First-principles data

formula  symmetry  functional  phonon-limited resistivity along the most conductive direction at room temperature [uOhm cm]
CaLaNi  No. 63  DFT-r2SCAN  43.78